HSE06 run on nitrogen vacancy with an added oxygen atom near the interface of Si₃N₄ deposited on the polar faces of Al₀.₂₅Ga₀.₇₅N, 3.9 Å deep in Al₀.₂₅Ga₀.₇₅N, measured from interface 1, its cation face (0001) adjoining Si₃N₄ (remark: one site in one model; this method missed its lab check) finished: isotropic hyperfine coupling constant A_iso of the 69Ga nucleus with the most spin density, charge state 0 = 2841.1 MHz